Crystal	Space group	Case	Theory	Remark	Result
Mg4PdAg2Sn	#166	neutral V_Ag, 32-atom cell, from the pure elements	SG4	doubtful: it includes the strain energy of another functional's geometry	formation energy 0.56 eV
ZrAuGe2	#129	-	SOGGA	doubtful: it includes the strain energy of another functional's geometry	formation energy -0.56 eV/atom
La2Si2O7 (110)	#12	17.0 Å film	r2SCAN meta-GGA	-	ionization potential 5.63 eV
Cd3ZnTe4	Pmc21	neutral Te vacancy (site 4 of 4), 32-atom cell, from the pure elements	vdW-DF3-opt1	doubtful: it includes the strain energy of another functional's geometry	formation energy 2.58 eV